According to r²SCAN, a neutral H interstitial in hcp Al [P63/mmc] (36-atom cell, from the pure elements) (remark: doubtful: it includes the strain energy of another functional's geometry) has a formation energy of 0.80 eV. According to revPBE, VWNb2O8 [Cmm2] (remark: not the ground state) has a density of states within about 0.4 eV of the Fermi level of 0.352 states/eV per atom, a spin polarisation near the Fermi level of 14.66 % and a largest spin moment on one atom of 1.671 μB.